crystal  case  method  remark  ω_harm [cm⁻¹]
amorphous SiO2 with a surface OH density of 4.1 nm⁻²  band of the Si-O stretch of OH bonded to Hf and Si (one mode per cell) at the reacting site before the step O-H* + (O)2HfCl2* → (O)3HfCl* + HCl (earlier: HfCl4 binds at O-H and loses Cl as HCl, then the grafted group loses Cl as HCl to another O-H), slab model with a cell area of 1.5 nm²  r²SCAN+rVV10  such values missed their lab check in r2SCAN+rVV10; one small patch, and a learned potential made the glass  811